Calculated properties

compound & space group & system & functional & remark & result \\
\hline
(130)-oriented ZrSi$_{2}$ surface & Cmcm, orthorhombic & outer planes as cut: Si/Si/ZrSi/Si at depths of 0.0/1.5/1.7/2.7 Å, axes: 3.7 × 14.8 × 3.7 Å & optB88-vdW//rev-vdW-DF2 & not checked against measurements; the surface reconstructs far from this termination & surface energy per unit area (at mid-range chemical potentials) 1.67 J m-2 \\
unsupported (100) thin film of brookite-phase TiO$_{2}$ with 6 cation layers & - & lattice allowed to relax in the film plane, areas evaluated as cut, nothing adsorbed, axes of the 9.2 × 5.4 × 5.1 Å cell & one-shot HSE06 on r2SCAN+rVV10 orbitals and geometries & not checked against measurements & surface energy per unit area (mean of both faces) 0.91 J m-2 \\
freestanding HfO$_{2}$ membrane with (110) faces and 5 cation layers, derived from the monoclinic P21/c polymorph & - & adsorbate-free & r2SCAN+rVV10 & not checked against measurements & surface energy per unit area (mean of both faces) 2.11 J m-2; E$_{rel}$ (reference: bulk monoclinic P21/c) 998.6 meV per cation; magnitude of the vacuum-level step across the film 0.04 eV \\
free-standing (100) slab of antipolar orthorhombic (Pbca) Hf$_{0.5}$Zr$_{0.5}$O$_{2}$ with 6 cation layers & - & clean film at a biaxial strain of -1.5%, Hf planes alternating with Zr planes, indexed to a 10.0 × 5.2 × 5.1 Å bulk cell & r2SCAN on r2SCAN+rVV10 geometries & not checked against measurements & surface energy per unit area (mean of both faces, relative to the equally strained crystal) 2.05 J m-2; relative energy (unstrained monoclinic P21/c bulk taken as zero) 617.4 meV per cation; total energy of the uncleaved crystal at matching strain relative to that of undeformed monoclinic bulk (space group P21/c) 67.8 meV per cation; magnitude of the vacuum-level step across the film 0.33 eV \\